{"compound": "monoclinic Ga₆NSb₅", "space_group": "No. 8", "method": "PET-OMAD-S (machine-learned potential)", "volume [Å³ per atom]": 25}
{"compound": "WMoS₃Se", "system": "freestanding sheet, +0.8% in-plane uniaxial strain perpendicular to the shortest lattice vector", "method": "GFN1-xTB (tight binding)", "hole mass (harmonic mean over directions) [m_e]": 1.411, "energy relative to the unstrained cell [meV/atom]": 0.562, "uniaxial stress, positive in tension [N/m]": 0.730}
{"compound": "hexagonal close-packed Al", "method": "DFT (r2SCAN)", "density [g/cm³]": 2.812, "mean distance to the nearest neighbour [Å]": 2.810, "lattice constant a [Å]": 2.810, "lattice constant c [Å]": 4.662, "mean distance from the Al site to its 12 nearest neighbours [Å]": 2.825, "experiment": "Al (fcc, Fm-3m): density = 2.7 g/cm³"}
{"compound": "Pb2Zn5STe6", "space_group": "R3m", "method": "SevenNet-0+D3(BJ) (machine-learned potential)", "formation energy [eV per atom]": -0.4}
{"compound": "rhombohedral NaLiNb₂O₆", "space_group": "No. 146", "system": "under 8 GPa pressure", "method": "HSE06@PBE", "calculated band gap [eV]": 5.2}
{"compound": "monoclinic ordered Ge₁.₅Si₁.₅N₄", "space_group": "No. 6", "system": "under biaxial strain of -1.5% in the (100) plane", "method": "DFT (PBEsol)", "energy relative to the unstrained cell [meV/atom]": 6.623, "mean in-plane stress, positive in tension [GPa]": -6.120}
{"compound": "marcasite FeTe2", "space_group": "Pnnm", "method": "DFT (PBE)", "bulk modulus [GPa]": 92}
{"compound": "trigonal TiMoSe₄", "space_group": "No. 164", "system": "at the lattice parameters of WMoSe₄", "method": "PBE+D3(BJ)", "density of states within about 0.4 eV of the Fermi level [states/eV per atom]": 0.317}
{"compound": "CuAu-I ordered InGaAs2", "space_group": "P-4m2", "system": "-0.75% biaxial strain in the (001) plane", "method": "revPBE", "volume [Å³ per atom]": 27}
{"compound": "Sn3S4Se2", "system": "sheet, +1% biaxial strain in its plane", "method": "GLLB-SC", "remark": "doubtful", "mean electron effective mass [electron masses]": 0.37}
{"compound": "trigonal NbWS₂Te₂", "space_group": "No. 156", "system": "-1% uniaxial deformation along [11̄00]", "method": "PBE+D3(BJ)", "volume [Å³ per atom]": 21}
{"compound": "tetragonal Ba₃HfTi₂O₉", "space_group": "No. 123", "system": "-1% uniaxial deformation along [001]", "method": "DFT (PBE)", "energy relative to the unstrained cell [meV/atom]": 1.204, "uniaxial stress, positive in tension [GPa]": -2.646}
{"compound": "orthorhombic Fe₉AuSn₂", "space_group": "No. 65", "method": "MACE-MPA-0 (machine-learned potential)", "lowest optical phonon at the zone centre (negative if imaginary) [cm⁻¹]": 63.22}
{"compound": "rhombohedral Sr₃Mn₂O₈", "space_group": "No. 166", "method": "PET-OMat-S (machine-learned potential)", "shear modulus (Hill average) [GPa]": 32.22, "Young's modulus (Hill average) [GPa]": 85.00, "elastic constant C11 [GPa]": 111.7, "elastic constant C12 [GPa]": 51.39, "elastic constant C13 [GPa]": 55.29, "elastic constant C33 [GPa]": 171.9}
{"compound": "rhombohedral Hg₂SbCl", "space_group": "No. 160", "method": "MACE-MPA-0 (machine-learned potential)", "lowest optical phonon at the zone centre (negative if imaginary) [cm⁻¹]": -36.02}
{"compound": "monoclinic Sn₃SeTe₂", "space_group": "No. 12", "system": "+1.6% uniaxial deformation along [010]", "method": "DFT (PBEsol)", "energy relative to the unstrained cell [meV/atom]": 1.228, "uniaxial stress, positive in tension [GPa]": 0.839}